First-principles data

When trigonal V2Nb4C3 in P-3m1, No. 164 is calculated with PET-OMAD-S (machine-learned potential) (remark: doubtful: the cell is unstable against strain in DFT), the VRH shear modulus G is 52.67 GPa, the E_Hill is 145.1 GPa, the elastic stiffness coefficient c11 is 368.4 GPa, the elastic stiffness coefficient c12 is 108.8 GPa, the elastic stiffness coefficient c13 is 118.8 GPa and the elastic stiffness coefficient c33 is 340.7 GPa.
We ran PET-OMat-S (machine-learned potential) on trigonal Cd3HgZn2Se6 in P3m1, No. 156 and found that its VRH shear modulus G is 18.02 GPa, its E_Hill is 47.88 GPa, its elastic stiffness coefficient c11 is 69.61 GPa, its elastic stiffness coefficient c12 is 36.48 GPa, its elastic stiffness coefficient c13 is 30.59 GPa and its elastic stiffness coefficient c33 is 85.48 GPa.